Simulation summary

| formula | case | theory | remark | result |
|---|---|---|---|---|
| rock salt AlN with Li on 12.5% of the cation sites and P on 12.5% of the cation sites | stress-free, one quasi-random Al36Li6P6N48 cell | r2SCAN+rVV10 | - | effective coordination number of Al 5.7; mean bond length of Al 2.005 Å; effective coordination number of P 4.7; mean bond length of P 1.779 Å; effective coordination number of Li 5.6; mean bond length of Li 2.092 Å |
| polar orthorhombic (Pca21) ZrO2 with Al on 12.5% of the cation sites and compensating vacancies on 3.12% of the O sites, with the dopants filling adjacent cation planes in turn, normal to the polar phase's c axis | stress-free, Zr28Al4O62 cell | r2SCAN+rVV10 | the polar phase is strongly distorted | effective coordination number of Al 4.5; mean bond length of Al 1.844 Å; effective coordination number of Zr 6.4; mean bond length of Zr 2.134 Å; effective coordination number of O 3.1; mean bond length of O 2.085 Å |
| layered hexagonal (held flat) AlN with Mg on 8.33% of the cation sites and Si on 8.33% of the cation sites | clamped to the wurtzite phase's (0001) plane at +1% biaxial strain, one quasi-random Al40Mg4Si4N48 cell | r2SCAN+rVV10 | - | effective coordination number of Al 3.8; mean bond length of Al 1.850 Å; effective coordination number of Mg 4.1; mean bond length of Mg 1.962 Å; effective coordination number of Si 3.7; mean bond length of Si 1.760 Å |